CH2N adsorbed on Si-terminated HfSi(210) (axes b < c < a) was studied in rev-vdW-DF2, where its net Bader charge on the adsorbate equals -1.53 e, its work function change on adsorption (one adsorbate per 1.07 nm²) equals 0.02 eV and its highest harmonic wavenumber of the adsorbate equals 3055 cm-1. Within ωB97M-V/SMD//B3LYP-D4 with 12 explicit outer waters and a learned potential's vibrations, the aqueous conversion of [SiF(OH)3] (tetrahedral, singlet) to [SiF(OH)3(H2O)] (trigonal bipyramidal, singlet) (balanced by liquid water) (remark: not checked against measurements; unsure by about 10 kJ/mol) is found to have a standard Gibbs energy change at 25 °C of 19.0 kJ/mol. the gas-phase dissociative electron attachment e⁻ + Zr(NMe2)(OH) → Zr(OH) + NMe2⁻ was studied in r2SCAN-D4//ωB97X-D3(BJ) (remark: not checked against measurements; a ground state's spin is unsure), where its thermochemical threshold energy at 0 K equals 3.33 eV. the gas-phase dissociative ionization e⁻ + ZnCpMe → ZnCp⁺ + CH3 + 2 e⁻ was studied in ωB97M-V//ωB97X-D3(BJ) (remark: not checked against measurements), where its thermochemical threshold energy at 0 K equals 10.56 eV. Cu–C2H5 bond cleavage in adsorbed Cu(C2H5), giving Cu* + C2H5*, on Cu(111) was studied in RPBE//rev-vdW-DF2, where its activation barrier from the adsorbed reactant equals 0.77 eV. Within LAK, an amorphous Al2O3 film with TaN(001) top and bottom electrodes (interface no. 2) (remark: one small model of the interface; the same calculation in HSE06 failed its lab check on electron barriers) is found to have a hole barrier from the Fermi level to the oxide's VBM of 3.87 eV. a free-standing Hf0.5Zr0.5O2 slab (parent phase: monoclinic P21/c, orientation: (100), cation layers: 6) (alternating Hf and Zr planes, in-plane lattice parameters relaxed, as-cut areas used, clean surfaces) was studied in r2SCAN on r2SCAN+rVV10 geometries (remark: not checked against measurements), where its surface energy (mean of both faces) equals 1.83 J/m2, its energy relative to the bulk monoclinic (P21/c) phase equals 522.5 meV per cation and its magnitude of the difference between its faces' vacuum levels equals 0.00 eV. Within r2SCAN meta-GGA, an O atom (bonded to 1 Ga and 3 Zn; 1.96 Å from the defect) at an O vacancy (charge +2; the missing O was bonded to 1 Ga and 3 Zn; nearest metals Ga at 2.1 Å, Zn at 2.2 Å, Zn at 2.2 Å, Zn at 2.2 Å and Ga at 3.0 Å) in a-GaZnO (Ga:Zn = 1:1) (remark: such values missed their lab check; a learned potential made the glass; includes a lasting rearrangement of the glass) is found to have a quadrupole coupling C_Q of ¹⁷O of -3.81 MHz and a field-gradient asymmetry η of 0.34.